Simulation summary

We ran rVV10 on boron nitride (BN) in P63/mmc (+3.6% biaxial strain in the (0001) plane) and found that its energy relative to the unstrained cell is 70.86 meV/atom and its mean in-plane stress, positive in tension is 31.52 GPa.
When TiMoN2 in P-6m2 (-1% biaxial strain in the (10-10) plane) is calculated with PET-OMat-S (machine-learned potential), the energy relative to the unstrained cell is 4.026 meV/atom and the mean in-plane stress, positive in tension is -6.711 GPa.
When MgPb in Pmma (-1% uniaxial strain along [010]) is calculated with EAM (force field) (remark: doubtful: it relaxed to a cell whose proportions differ from the given one's by over 8%), the energy relative to the unstrained cell is 0.297 meV/atom and the uniaxial stress, positive in tension is -0.381 GPa.
When α-quartz SiO2 in P3121 (-3% biaxial strain in the (0001) plane) is calculated with Tersoff (force field), the energy relative to the unstrained cell is 8.286 meV/atom and the mean in-plane stress, positive in tension is -3.233 GPa.
When a sheet of Mn2VSbTe5 (+3% biaxial strain in its plane) is calculated with PET-OMat-S (machine-learned potential), the energy relative to the unstrained cell is 10.12 meV/atom and the mean in-plane stress, positive in tension is 3.222 N/m.
We ran PET-MAD-S 1.6 (machine-learned potential) on HfZrSi2 in P21/c (+3% uniaxial strain along [001]) and found that its energy relative to the unstrained cell is 9.626 meV/atom and its uniaxial stress, positive in tension is 5.870 GPa.
We ran DFT-PBE on AlGa3Sb4 in P-43m (-1.2% biaxial strain in the (110) plane) and found that its energy relative to the unstrained cell is 2.831 meV/atom and its mean in-plane stress, positive in tension is -1.230 GPa.
When Si3GeO8 in Pmmm (+1.5% uniaxial strain along [100], other dimensions held) is calculated with rigid-ion Morse (force field), the energy relative to the unstrained cell is 3.397 meV/atom and the uniaxial stress, positive in tension is 8.224 GPa.
We ran MEAM (force field) on Co5Cu3 in Fmm2 (-1% biaxial strain in the (010) plane) and found that its energy relative to the unstrained cell is 2.316 meV/atom and its mean in-plane stress, positive in tension is -3.294 GPa.
We ran MACE-MPA-0+D3(BJ) (machine-learned potential) on InGaSeTe in P-3m1 (+2% biaxial strain in the (0001) plane, other dimensions held) and found that its energy relative to the unstrained cell is 4.983 meV/atom and its mean in-plane stress, positive in tension is 1.301 GPa.
We ran DFT-PBEsol on AuCuSn8 in C222 (-1% uniaxial strain along [100]) and found that its energy relative to the unstrained cell is 0.588 meV/atom and its uniaxial stress, positive in tension is -0.506 GPa.
We ran MACE-MPA-0 (machine-learned potential) on gadolinium oxyselenide (Gd2O2Se) in P-3m1 (-2.4% uniaxial strain along [0001]) and found that its energy relative to the unstrained cell is 4.563 meV/atom and its uniaxial stress, positive in tension is -3.320 GPa.
When ScGaAl2N4 in Pm (+1.8% shear strain between [001] and [010]) is calculated with DFT-PBE, the energy relative to the unstrained cell is 0.871 meV/atom and the shear stress is 1.311 GPa.
We ran DFT-PBE on Co3Cu2 in P3m1 (+2% biaxial strain in the (0001) plane, other dimensions held) (remark: doubtful) and found that its energy relative to the unstrained cell is 11.46 meV/atom.
When CdZnO2 in P3m1 (+0.75% biaxial strain in the (10-10) plane) is calculated with DFT-PBEsol, the energy relative to the unstrained cell is 0.640 meV/atom and the mean in-plane stress, positive in tension is 1.074 GPa.
We ran PET-OMat-S (machine-learned potential) on Si8C7Ge in Pm (+0.75% uniaxial strain along [001]) and found that its energy relative to the unstrained cell is 0.659 meV/atom and its uniaxial stress, positive in tension is 2.368 GPa.
When Sc2Ag5Al in R-3m (-3% uniaxial strain along [11-20]) is calculated with MACE-MPA-0 (machine-learned potential), the energy relative to the unstrained cell is 1.131 meV/atom and the uniaxial stress, positive in tension is -0.630 GPa.
When η2-AlCu in C2/m (+3% uniaxial strain along [001]) is calculated with MACE-MPA-0 (machine-learned potential), the energy relative to the unstrained cell is 5.190 meV/atom and the uniaxial stress, positive in tension is 3.833 GPa.
When Bi2Os2O7 pyrochlore (+0.75% biaxial strain in the (001) plane) is calculated with DFT-r2SCAN, the energy relative to the unstrained cell is 1.231 meV/atom and the mean in-plane stress, positive in tension is 2.349 GPa.
When tetragonal tungsten trioxide in P4/ncc (+3.6% biaxial strain in the (001) plane, other dimensions held) is calculated with MACE-MPA-0 (machine-learned potential), the energy relative to the unstrained cell is 48.27 meV/atom and the mean in-plane stress, positive in tension is 15.40 GPa.
We ran DFT-PBEsol on SnSi5Ge6 in C2 (-2% biaxial strain in the (010) plane) and found that its energy relative to the unstrained cell is 7.929 meV/atom and its mean in-plane stress, positive in tension is -2.923 GPa.
When rocksalt calcium selenide (+1.2% uniaxial strain along [111]) is calculated with DFT (LDA), the energy relative to the unstrained cell is 0.867 meV/atom and the uniaxial stress, positive in tension is 0.947 GPa.
We ran DFT-PBE on InSn in Cmme (-4.5% biaxial strain in the (100) plane) (remark: doubtful) and found that its energy relative to the unstrained cell is 7.962 meV/atom.
We ran MACE-MPA-0 (machine-learned potential) on RuCuGa4 in Pmmm (+0.75% biaxial strain in the (001) plane) and found that its energy relative to the unstrained cell is 0.779 meV/atom and its mean in-plane stress, positive in tension is 1.037 GPa.
When Lu4AlNbO10 in Cc (+4.5% biaxial strain in the (001) plane, other dimensions held) is calculated with DFT-PBE (remark: doubtful), the energy relative to the unstrained cell is 26.30 meV/atom.
We ran MACE-MPA-0 (machine-learned potential) on Ta2Nb2C3Si in R3m (-1.5% uniaxial strain along [0001]) and found that its energy relative to the unstrained cell is 1.821 meV/atom and its uniaxial stress, positive in tension is -2.982 GPa.
When SiGe in Imm2 (+2% biaxial strain in the (001) plane) is calculated with DFT-PBE, the energy relative to the unstrained cell is 9.362 meV/atom and the mean in-plane stress, positive in tension is 3.302 GPa.
We ran DFT-PBEsol on VCoSi in Amm2 (+3% biaxial strain in the (001) plane, other dimensions held) (remark: doubtful) and found that its energy relative to the unstrained cell is 33.04 meV/atom.
We ran rVV10 on antimony trisulfide (Sb2S3) in R-3m (-1.5% biaxial strain in the (0001) plane) and found that its energy relative to the unstrained cell is 3.701 meV/atom and its mean in-plane stress, positive in tension is -1.595 GPa.
When CdZnSe2 in P3m1 (+0.5% biaxial strain in the (0001) plane) is calculated with WC, the energy relative to the unstrained cell is 0.390 meV/atom and the mean in-plane stress, positive in tension is 0.472 GPa.
When ZnTiIr2 in Fm-3m (-2.4% biaxial strain in the (111) plane) is calculated with DFT (LDA), the energy relative to the unstrained cell is 27.29 meV/atom and the mean in-plane stress, positive in tension is -13.40 GPa.
When magnesium metagermanate (MgGeO3) in Cm (+3% shear strain between [010] and [100]) is calculated with DFT-PBE, the energy relative to the unstrained cell is 2.163 meV/atom and the shear stress is 2.040 GPa.